[PBEsol] tetragonal beryllium cadmium mercury telluride Be2CdHgTe4 [I-4]: theoretical E_g = 1.26 eV
[r²SCAN+D3(BJ)] triclinic selenium oxydifluoride (SeOF2) [P1], at p = 3 GPa: theoretical E_g = 4.46 eV
[MS1] tetragonal La-Co-Ga compound LaCoGa3 [I4mm], lattice parameters set to LaCoSi3 values: theoretical E_g = 0.00 eV
[LDA] trigonal PbHgSeTe [P3m1]: theoretical E_g = 0.00 eV